formula, case, experiment, theory, remark, result
cubic Pd3Sn(110)/rhombohedral CaSnF6(01-12) junction, -, -, r²SCAN+rVV10, this method failed a lab check: work of separation, work of separation per unit area 0.44 J/m^2
Pm-3m Rb3AuO(110) on F-43m Li2AgSb(110), -, -, r²SCAN+rVV10, -, work of separation per unit area 0.25 J/m^2; shortest interatomic distance across the interface 3.44 Å; interface dipole Δ -2.01 eV
RhSn on 4H-SiC(000-1), -, -, r²SCAN with HSE06 band edges, this method failed its lab check, n-type Schottky barrier 1.29 eV; p-type Schottky barrier 1.85 eV
amorphous Ti0.5Y0.5O1.27N0.32 on monolayer MoS2, -, -, r2SCAN, a learned potential made the glass; this method failed its lab check, insulator density 4.466 g cm⁻³; relative permittivity of the insulating film at optical frequencies 4.835
delafossite PtCoO2(01-12)/cubic BeS(110) junction, -, -, r²SCAN+rVV10, -, shortest interatomic distance across the interface 1.59 Å; interface dipole Δ 0.03 eV
monoclinic NbTe2(20-1)/orthorhombic antiperovskite Sr3SiO(100) junction, -, -, r²SCAN+rVV10, -, shortest interatomic distance across the interface 3.14 Å; interface dipole Δ 2.80 eV
tetragonal zirconia-type ZrO2(101)/Ni(111) interface, -, Ni on ZrO2: work of adhesion 0.9 J/m² (liquid metal), r²SCAN+rVV10, this method failed a lab check: a work of adhesion's change between two substrates, "interface separation energy 1.47 J/m^2; min(W_sep, 2γ_metal) 1.47 J/m^2; Young–Dupré contact angle 114 deg"
ScIn3 on O-terminated diamond(111), -, -, r²SCAN with HSE06 band edges, this method failed its lab check, n-type Schottky barrier 4.29 eV; p-type Schottky barrier 1.01 eV
trigonal Pr2O2S(0001)/InSe(0001) [P6_3/mmc] heterojunction, -, -, r²SCAN+rVV10 with HSE06 band edges, 4f levels left out, valence band offset ΔEv (positive if lower in InSe) 0.34 eV; conduction band offset ΔEc (positive if lower in InSe) 3.09 eV
Be in place of Ge or Si at the interface of Si0.5Ge0.5 on Si(110), 1.19×10¹⁴ per cm², -, HSE06, the alloy is an ordered stand-in, interfacial segregation energy (Si bulk reference) -0.64 eV; energy of segregation to the interface from within Si0.5Ge0.5 0.08 eV; relative solute energy in bulk Si0.5Ge0.5 (solute in bulk Si taken as zero) -0.72 eV
Ti0.8Nb0.2O2.1 on a SiGe3 substrate, -, -, r2SCAN, a learned potential made the glass; this method failed its lab check, insulator density 3.519 g cm⁻³; relative permittivity of the insulating film at optical frequencies 4.627
"tetragonal AgInS2(110)/tetragonal InGaP2(112) [zincblende (110)] heterojunction, coincidence cell 2", -, -, r²SCAN+rVV10, not checked against measurements, valence band offset ΔEv (positive if lower in InGaP2) -0.27 eV; conduction band offset ΔEc (positive if lower in InGaP2) -0.86 eV
monoclinic Ga2Se3(010)/trigonal Si3N4(10-10) heterojunction, -, -, r²SCAN+rVV10 with HSE06 band edges, -, valence band offset ΔEv (positive if lower in Si3N4) 1.85 eV; conduction band offset ΔEc (positive if lower in Si3N4) -2.23 eV
Sb(0001)/WSSe monolayer (Se side down) contact, -, -, r²SCAN+rVV10, -, ideal work of separation (unrelaxed) 0.251 J/m^2; interlayer distance 3.591 Å; work function Φ of the contact 4.177 eV; vacuum level shift on adding the 2D layer 0.625 eV
cubic CoSi(100)/cubic GeTe(100) junction, -, -, r²SCAN+rVV10, this method failed a lab check: work of separation, work of separation per unit area 1.71 J/m^2
NiGa on AlN(10-10), -, -, r2SCAN, -, specific interfacial energy 1.86 J/m^2